Formula	Symmetry	System	Method	Remark	Result
LaPt2Zn2	P4/mmm	Zn_i⁰, vs. pure elements, 30 atoms/cell	DFT (r2SCAN)	-	formation enthalpy 1.05 eV
CdSn3Te4(110) surface	P4/mmm	6.2 Å thick film	DFT (r2SCAN)	-	ionization potential 4.15 eV
ScTi5N6	C2/m	-	DFT (r2SCAN)	-	unit-cell edge length a 5.230 Å; unit cell dimension b 9.059 Å; lattice parameter c 5.235 Å
EuVO4 (europium orthovanadate)	I41/a	(001) slab, 8.5 Å thick film	DFT-PBEsol	-	magnetic moment 1.00 μB/atom
HfZrMoZn(110) surface	P4mm	11.9 Å thick film	r²SCAN-L	-	vacuum work function 4.24 eV
UPS	P4/nmm	V_P⁰, vs. pure elements, 24 atoms/cell	hybrid DFT (HSE06)	doubtful: it includes the strain energy of another functional's geometry	formation enthalpy 1.65 eV
K2TaNbO6	Cm	Ti substituting for Nb, 1 in 4	PET-OMat-S+D3(BJ) (machine-learned potential)	-	substitution energy 0.28 eV
BaSrIrGa(11-20) surface	R3m	4.3 Å thick film	DFT (r2SCAN)	doubtful	DOS within ~0.2 eV of EF 0.645 states/eV per atom